Q: What does LDA on r2SCAN+rVV10 geometries give for an Al_Hf–V_O pair at the 180° domain wall lying in the (010) plane of the polar o-phase (Pca2₁) of HfO2 (with the tetragonal pattern kept and the polar layers in register, charge +1, defect at (0, 0, 0) and (0.25, -0.25, 0.25) of the non-polar parent's cell, 3-fold O site, one defect per 53 Å² of wall, wall moving with oxygen staying in its cation tetrahedron) (remark: not checked against measurements; the defect partly reverses its neighbours; the wall slides freely from some places; only estimated from the clean wall's barrier; uncorrected for its images' field, which can attract the wall)?
A: The maximum cumulative energy rise as the domain wall passes the defect, easier direction is 0.568 eV and the highest overall energy barrier for domain-wall motion past the defect in the harder direction is 1.308 eV.

Q: What does LDA on r2SCAN+rVV10 geometries give for V_O at the 180° (010) DW in polar o-phase HfO2 (Pca2_1) (with the tetragonal pattern kept and the polar layers in register, at -1% biaxial strain across the polar axis, charge +2, defect at (0.25, 0.75, 0.25) of the non-polar parent's cell, 3-fold O site, one defect per 53 Å² of wall, wall moving with oxygen staying in its cation tetrahedron) (remark: not checked against measurements; the wall slides freely from some places; uncorrected for its images' field, which can attract the wall)?
A: The maximum cumulative energy rise as the domain wall passes the defect, easier direction is 0.829 eV and the highest overall energy barrier for domain-wall motion past the defect in the harder direction is 0.852 eV.

Task: estimate the LDA on r2SCAN+rVV10 geometries result for scandium replacing aluminum paired with a vacancy of nitrogen at the 180-degree domain wall on (10-10) in wurtzite AlN (the zigzag inversion boundary IDB*, charge +1, defect at (0.333, 0.667, 0) and (-0.333, 0.333, 0) of the non-polar parent's cell, one defect per 93 Å² of wall, wall moving held flat) (remark: not checked against measurements; uncorrected for its images' field, which can attract the wall).
Answer: maximum cumulative energy rise as the domain wall passes the defect, easier direction 3.288 eV and highest overall energy barrier for domain-wall motion past the defect in the harder direction 3.321 eV